Simulation summary

When SrCaFe$_{2}$As$_{2}$F$_{2}$ [P4mm, tetragonal] is calculated with DFT-r2SCAN, the electrons per atom (filled shells, F 2p) is 5.8 and the band centre from the valence band top (filled shells, F 2p) is -6.81 eV.
We ran DFT-r2SCAN on La$_{5}$Ag [Cm, monoclinic] and found that its electrons per atom (filled shells, La 5d) is 2.3, its band centre from the Fermi level (filled shells, La 5d) is -0.93 eV, its electrons per atom (filled shells, La 4f) is 0.1, its band centre from the Fermi level (filled shells, La 4f) is -0.66 eV, its electrons per atom (filled shells, Ag 4d) is 9.7 and its band centre from the Fermi level (filled shells, Ag 4d) is -4.99 eV.
We ran DFT-r2SCAN on Nb$_{2}$MoMn [Fm$\bar{3}$m, cubic] and found that its electrons per atom (filled shells, Nb 4d) is 4.2, its band centre from the Fermi level (filled shells, Nb 4d) is -2.35 eV, its electrons per atom (filled shells, Mo 4d) is 5.4, its band centre from the Fermi level (filled shells, Mo 4d) is -2.22 eV, its electrons per atom (filled shells, Mn 3d) is 5.8 and its band centre from the Fermi level (filled shells, Mn 3d) is -1.84 eV.
We ran r2SCAN+U on Dy2CuB8O16 [P21/c] and found that its electrons per atom (filled shells, O 2p) is 4.9 and its band centre from the valence band top (filled shells, O 2p) is -3.52 eV.
We ran DFT-r2SCAN on CsPrMo2O8 [Pccm] and found that its electrons per atom (filled shells, O 2p) is 4.8 and its band centre from the valence band top (filled shells, O 2p) is -1.87 eV.
We ran r2SCAN+U on T′-phase Pr$_{2}$CuO$_{4}$ and found that its electrons per atom (filled shells, Pr 5d) is 1.3, its band centre from the valence band top (filled shells, Pr 5d) is -2.15 eV, its electrons per atom (filled shells, Cu 3d) is 9.3, its band centre from the valence band top (filled shells, Cu 3d) is -3.87 eV, its electrons per atom (filled shells, O 2p) is 4.9 and its band centre from the valence band top (filled shells, O 2p) is -1.68 eV.
When Ti$_{5}$Si$_{2}$Bi$_{2}$ [Cmce, orthorhombic] is calculated with DFT-r2SCAN, the electrons per atom (filled shells, Bi 6p) is 3.7 and the band centre from the Fermi level (filled shells, Bi 6p) is -3.28 eV.
We ran DFT-r2SCAN on BeCdSi$_{2}$P$_{4}$ [I$\bar{4}$, tetragonal] and found that its electrons per atom (filled shells, Cd 4d) is 9.9, its band centre from the valence band top (filled shells, Cd 4d) is -8.24 eV, its electrons per atom (filled shells, Si 3p) is 2.4, its electrons per atom (filled shells, P 3p) is 3.9 and its band centre from the valence band top (filled shells, P 3p) is -3.00 eV.
When BaBiO$_{2}$F [P2$_{1}$/m, monoclinic] is calculated with DFT-r2SCAN, the electrons per atom (filled shells, O 2p) is 5.1, the band centre from the valence band top (filled shells, O 2p) is -1.80 eV, the electrons per atom (filled shells, F 2p) is 5.8 and the band centre from the valence band top (filled shells, F 2p) is -2.92 eV.
We ran r2SCAN+rVV10 on SnN$_{2}$F$_{2}$ [Cm, monoclinic] and found that its electrons per atom (filled shells, F 2p) is 5.6 and its band centre from the valence band top (filled shells, F 2p) is -3.70 eV.
When La3CeCu2O8 [P4mm] is calculated with r2SCAN+U, the electrons per atom (filled shells, La 5d) is 1.2, the band centre from the Fermi level (filled shells, La 5d) is -3.80 eV, the electrons per atom (filled shells, La 4f) is 0.2, the band centre from the Fermi level (filled shells, La 4f) is -2.78 eV, the electrons per atom (filled shells, Ce 5d) is 1.4 and the band centre from the Fermi level (filled shells, Ce 5d) is -4.32 eV.
We ran DFT-r2SCAN on ZrPd9Bi2 [P4/mmm] and found that its electrons per atom (filled shells, Zr 4d) is 2.7, its band centre from the Fermi level (filled shells, Zr 4d) is -3.44 eV, its electrons per atom (filled shells, Pd 4d) is 9.3, its band centre from the Fermi level (filled shells, Pd 4d) is -3.10 eV, its electrons per atom (filled shells, Bi 6s) is 1.7 and its band centre from the Fermi level (filled shells, Bi 6s) is -11.52 eV.
When Ba4RhSbO8 [Cmmm] is calculated with DFT-r2SCAN, the electrons per atom (filled shells, Ba 5p) is 5.9, the band centre from the valence band top (filled shells, Ba 5p) is -11.90 eV, the electrons per atom (filled shells, Rh 4d) is 7.3, the band centre from the valence band top (filled shells, Rh 4d) is -2.25 eV, the electrons per atom (filled shells, Sb 5s) is 0.7 and the band centre from the valence band top (filled shells, Sb 5s) is -9.39 eV.
We ran r2SCAN+rVV10 on La$_{4}$ON$_{2}$ [R$\bar{3}$m, rhombohedral] and found that its electrons per atom (filled shells, N 2p) is 3.9 and its band centre from the Fermi level (filled shells, N 2p) is -3.07 eV.
We ran r2SCAN+rVV10 on C4H4O6Pb [P212121] and found that its electrons per atom (filled shells, Pb 6s) is 1.9, its band centre from the valence band top (filled shells, Pb 6s) is -5.19 eV, its electrons per atom (filled shells, Pb 6p) is 0.9, its band centre from the valence band top (filled shells, Pb 6p) is -3.95 eV, its electrons per atom (filled shells, H 1s) is 0.5 and its band centre from the valence band top (filled shells, H 1s) is -6.22 eV.
When La$_{4}$RhAl$_{12}$ [Im$\bar{3}$m, cubic] is calculated with DFT-r2SCAN, the electrons per atom (filled shells, Al 3p) is 2.0 and the band centre from the Fermi level (filled shells, Al 3p) is -2.76 eV.
We ran r2SCAN+rVV10 on ErW(CN)8·4H2O [P4/nmm] and found that its electrons per atom (filled shells, O 2p) is 5.0, its band centre from the valence band top (filled shells, O 2p) is -4.17 eV, its electrons per atom (filled shells, N 2p) is 3.6, its band centre from the valence band top (filled shells, N 2p) is -2.94 eV, its electrons per atom (filled shells, H 1s) is 0.4 and its band centre from the valence band top (filled shells, H 1s) is -7.29 eV.
We ran DFT-r2SCAN on HfTaSnC [P$\bar{3}$m1, trigonal] and found that its electrons per atom (filled shells, Sn 5p) is 2.8, its band centre from the Fermi level (filled shells, Sn 5p) is -3.70 eV, its electrons per atom (filled shells, C 2p) is 3.3 and its band centre from the Fermi level (filled shells, C 2p) is -4.56 eV.
We ran DFT-r2SCAN on V2FeAl [I4/mmm] and found that its electrons per atom (filled shells, V 3d) is 4.0, its band centre from the Fermi level (filled shells, V 3d) is -1.54 eV, its electrons per atom (filled shells, Fe 3d) is 6.8, its band centre from the Fermi level (filled shells, Fe 3d) is -2.79 eV, its electrons per atom (filled shells, Al 3p) is 2.7 and its band centre from the Fermi level (filled shells, Al 3p) is -3.05 eV.
We ran r2SCAN+rVV10 on Ca$_{2}$PoI$_{2}$ [P$\bar{3}$m1, trigonal] and found that its electrons per atom (filled shells, Po 6p) is 5.4, its band centre from the valence band top (filled shells, Po 6p) is -1.29 eV, its electrons per atom (filled shells, I 5p) is 5.7 and its band centre from the valence band top (filled shells, I 5p) is -2.22 eV.
We ran DFT-r2SCAN on In$_{9}$Ga$_{2}$Bi [P4/mmm, tetragonal] and found that its electrons per atom (filled shells, Ga 4p) is 1.7, its band centre from the Fermi level (filled shells, Ga 4p) is -3.45 eV, its electrons per atom (filled shells, Bi 6s) is 1.8, its band centre from the Fermi level (filled shells, Bi 6s) is -10.61 eV, its electrons per atom (filled shells, Bi 6p) is 3.0 and its band centre from the Fermi level (filled shells, Bi 6p) is -2.88 eV.
We ran r2SCAN+rVV10 on C$_{4}$H$_{3}$N$_{3}$ [Pc, monoclinic] and found that its electrons per atom (filled shells, C 2p) is 2.6, its band centre from the valence band top (filled shells, C 2p) is -4.82 eV, its electrons per atom (filled shells, H 1s) is 0.6, its band centre from the valence band top (filled shells, H 1s) is -6.86 eV, its electrons per atom (filled shells, N 2p) is 3.6 and its band centre from the valence band top (filled shells, N 2p) is -3.78 eV.
We ran r2SCAN+rVV10 on InSn2Te4 [I-42d] and found that its electrons per atom (filled shells, Te 5s) is 1.8, its band centre from the Fermi level (filled shells, Te 5s) is -11.13 eV, its electrons per atom (filled shells, Te 5p) is 4.3 and its band centre from the Fermi level (filled shells, Te 5p) is -2.54 eV.
We ran DFT-r2SCAN on K$_{2}$Cu$_{3}$InF$_{12}$ [C2/m, monoclinic] and found that its electrons per atom (filled shells, In 5p) is 0.5, its band centre from the Fermi level (filled shells, In 5p) is -4.91 eV, its electrons per atom (filled shells, F 2p) is 5.7 and its band centre from the Fermi level (filled shells, F 2p) is -4.19 eV.